Simulation summary

Q: What does DFT (r2SCAN) give for an O atom (bonded to 3 Ga at 1.80 to 2.05 Å) in a-Ga-Zn-O (cation ratio Ga:Zn = 5:1) (defect-free, quenched sample 8) (remark: such values missed their lab check; a learned potential made the glass)?
A: The ¹⁷O quadrupolar coupling constant C_Q is -4.26 MHz and the quadrupolar asymmetry parameter η<sub>Q</sub> is 0.72.

Q: What does DFT (r2SCAN) give for an O atom (bonded to 1 In and 2 Ga; 2.66 Å from the defect) at an O vacancy holding one H (charge +1; as H on metal; the missing O was bonded to 3 Ga; nearest metals Ga at 1.6 Å, Ga at 2.8 Å, Ga at 2.9 Å, In at 3.1 Å and Ga at 3.5 Å) in a-In-Ga-O (cation ratio In:Ga = 1:2) (remark: such values missed their lab check; a learned potential made the glass)?
A: The ¹⁷O quadrupolar coupling constant C_Q is 5.06 MHz and the quadrupolar asymmetry parameter η<sub>Q</sub> is 0.75.

Task: estimate the HSE06 on r2SCAN geometries result for an O atom (bonded to 3 In; 3.75 Å from the defect) at interstitial H (charge -1; as a hydroxyl; nearest metals Ga at 2.4 Å, In at 2.5 Å, In at 2.7 Å, In at 2.9 Å and In at 3.0 Å) in amorphous In-Ga oxide (In:Ga = 2:1) (remark: such values missed their lab check; a learned potential made the glass; the structure isn't a minimum in HSE06; it may ionize in a larger cell; metals trap two of the electrons, and in HSE06 such forms are almost never as stable as charge +1).
Answer: ¹⁷O quadrupolar coupling constant C_Q 5.85 MHz

Task: estimate the HSE06 on r2SCAN geometries result for an O atom (bonded to 2 In and 2 Ga; 2.75 Å from the defect) at an O vacancy (charge 0; the missing O was bonded to 1 In and 2 Ga; nearest metals Ga at 1.5 Å, In at 1.9 Å, Ga at 2.2 Å, Ga at 3.4 Å and Ga at 3.5 Å) in amorphous In-Ga-Zn oxide (In:Ga:Zn = 3:2:1) (remark: such values missed their lab check; a learned potential made the glass).
Answer: ¹⁷O quadrupolar coupling constant C_Q 3.33 MHz